| formula | space group | theory | result | experimental value |
|---|---|---|---|---|
| monoclinic La4Al2O9 | P2_1/c | HSE06 | calculated direct band gap 5.77 eV; calculated band gap in the presence of spin-orbit coupling 5.74 eV; density 5.30 g/cc; signed distance to the hull of all other phases (positive above) -7 meV per atom | - |
| beta-AgGaO2 | - | HSE06 | calculated direct band gap 1.93 eV; calculated band gap in the presence of spin-orbit coupling 1.75 eV | band gap = 2.18 eV (β, cristobalite structure) |